{"formula": "Ba1 Si2 Zn6", "sg": "P4/mmm", "case": "substitutional Ag on the Zn site (12-fold site), 1 in every 24 substituted", "xc": "r²SCAN", "lattice constant a [Å]": 4.141, "lattice constant c [Å]": 9.505, "mean distance from the doped site to its 12 nearest neighbours [Å]": 2.815, "change in volume per atom [%]": 0.825}
{"formula": "Ba3 Ge2 Zn4", "sg": "C2/m", "xc": "r²SCAN", "lattice constant a [Å]": 12.48, "lattice constant b [Å]": 4.414, "lattice constant c [Å]": 9.170}